Li3NpSe4 (space group P2/c) / r2SCAN / n-type DOS effective mass: 5.5 mₑ / effective density of states in the conduction band at room temperature: 3.3e+20 cm^-3 / energy offset of the next same-spin conduction band: 0.00 eV / hole effective mass: 2.2 mₑ / hole DOS mass mdh: 3.0 mₑ / VB effective density of states at room temperature: 1.3e+20 cm^-3
C15H18N2O2 (space group P1) / r2SCAN+rVV10 / n-type DOS effective mass: 5.3 mₑ / effective density of states in the conduction band at room temperature: 3.1e+20 cm^-3 / splitting between the lowest and second-lowest conduction bands: 0.12 eV / hole effective mass: 20 mₑ / hole DOS mass mdh: 14 mₑ / VB effective density of states at room temperature: 1.4e+21 cm^-3
ordered Na0.5Li0.5MnBr3 (space group R3) / r2SCAN+U+rVV10 / n-type DOS effective mass: 2.9 mₑ / effective density of states in the conduction band at room temperature: 1.3e+20 cm^-3 / energy offset of the next same-spin conduction band: 0.28 eV / energy separation to the opposite-spin conduction band minimum: 0.02 eV / hole effective mass: 3.5 mₑ / hole DOS mass mdh: 7.1 mₑ
Cs2 F2 I4 Nb1 (space group I4/mmm) / r2SCAN+rVV10 / n-type DOS effective mass: 11 mₑ / effective density of states in the conduction band at room temperature: 8.7e+20 cm^-3 / energy offset of the next same-spin conduction band: 0.00 eV / hole effective mass: 8.1 mₑ / hole DOS mass mdh: 5.2 mₑ / VB effective density of states at room temperature: 3e+20 cm^-3
Am1 Ba1 O3 (space group C2/c) / r2SCAN / n-type DOS effective mass: 3.5 mₑ / effective density of states in the conduction band at room temperature: 1.7e+20 cm^-3 / energy offset of the next same-spin conduction band: 0.15 eV / hole effective mass: 3.9 mₑ / hole DOS mass mdh: 13 mₑ / VB effective density of states at room temperature: 1.2e+21 cm^-3
Nd3Ti4O12 (space group Pnma) / r2SCAN+U / n-type DOS effective mass: 2.2 mₑ / effective density of states in the conduction band at room temperature: 8.1e+19 cm^-3 / energy offset of the next same-spin conduction band: 0.00 eV / hole effective mass: 19 mₑ / hole DOS mass mdh: 13 mₑ / VB effective density of states at room temperature: 1.1e+21 cm^-3
Na2 Rb2 Te4 Zr1 (space group C222) / r2SCAN+rVV10 / n-type DOS effective mass: 2.1 mₑ / effective density of states in the conduction band at room temperature: 7.7e+19 cm^-3 / splitting between the lowest and second-lowest conduction bands: 0.06 eV / hole effective mass: 0.95 mₑ / hole DOS mass mdh: 0.95 mₑ / VB effective density of states at room temperature: 2.3e+19 cm^-3
Ca1 Ga2 O4 (space group Ama2) / r2SCAN / n-type DOS effective mass: 0.38 mₑ / effective density of states in the conduction band at room temperature: 5.9e+18 cm^-3 / splitting between the lowest and second-lowest conduction bands: 2.02 eV / hole effective mass: 1.5 mₑ / hole DOS mass mdh: 1.7 mₑ / VB effective density of states at room temperature: 5.6e+19 cm^-3
Br5 Cl1 K6 (space group C2/m) / r2SCAN+rVV10 / n-type DOS effective mass: 0.39 mₑ / effective density of states in the conduction band at room temperature: 6.1e+18 cm^-3 / splitting between the lowest and second-lowest conduction bands: 1.89 eV / hole effective mass: 3.5 mₑ / hole DOS mass mdh: 5.8 mₑ / VB effective density of states at room temperature: 3.5e+20 cm^-3
Ca1 Fe2 H1 O9 P2 (space group Pbam) / r2SCAN+U / n-type DOS effective mass: 24 mₑ / effective density of states in the conduction band at room temperature: 2.9e+21 cm^-3 / energy offset of the next same-spin conduction band: 0.00 eV / hole DOS mass mdh: 23 mₑ / VB effective density of states at room temperature: 2.8e+21 cm^-3 / energy separation to the next valence band of the same spin: 0.00 eV
C6H4N2O5 (space group P2_12_12_1) / r2SCAN+rVV10 / n-type DOS effective mass: 5.3 mₑ / effective density of states in the conduction band at room temperature: 3e+20 cm^-3 / splitting between the lowest and second-lowest conduction bands: 0.00 eV / hole effective mass: 1.9 mₑ / hole DOS mass mdh: 7.7 mₑ / VB effective density of states at room temperature: 5.4e+20 cm^-3
Na2LiP (space group P63/mmc) / r2SCAN / n-type DOS effective mass: 0.20 mₑ / effective density of states in the conduction band at room temperature: 2.3e+18 cm^-3 / splitting between the lowest and second-lowest conduction bands: 2.63 eV / hole effective mass: 1.2 mₑ / hole DOS mass mdh: 4.5 mₑ / VB effective density of states at room temperature: 2.4e+20 cm^-3
As4 Be1 Cd1 Ge2 (space group I-4) / r2SCAN / n-type DOS effective mass: 0.36 mₑ / effective density of states in the conduction band at room temperature: 5.4e+18 cm^-3 / splitting between the lowest and second-lowest conduction bands: 0.64 eV / hole effective mass: 0.33 mₑ / hole DOS mass mdh: 0.78 mₑ / VB effective density of states at room temperature: 1.7e+19 cm^-3
Na3 O8 Sn1 Tl3 (space group R-3m) / r2SCAN / n-type DOS effective mass: 0.30 mₑ / effective density of states in the conduction band at room temperature: 4.1e+18 cm^-3 / splitting between the lowest and second-lowest conduction bands: 2.51 eV / hole effective mass: 2.9 mₑ / hole DOS mass mdh: 7.5 mₑ / VB effective density of states at room temperature: 5.1e+20 cm^-3
Br6 Ge1 Li2 Mn1 (space group R3) / r2SCAN+U+rVV10 / n-type DOS effective mass: 4.6 mₑ / effective density of states in the conduction band at room temperature: 2.5e+20 cm^-3 / energy offset of the next same-spin conduction band: 0.09 eV / hole effective mass: 2.0 mₑ / hole DOS mass mdh: 2.1 mₑ / VB effective density of states at room temperature: 7.8e+19 cm^-3
Rb2TlPaTe4 (space group P2/m) / r2SCAN+rVV10 / n-type DOS effective mass: 15 mₑ / effective density of states in the conduction band at room temperature: 1.5e+21 cm^-3 / splitting between the lowest and second-lowest conduction bands: 0.00 eV / hole effective mass: 0.76 mₑ / hole DOS mass mdh: 0.93 mₑ / VB effective density of states at room temperature: 2.2e+19 cm^-3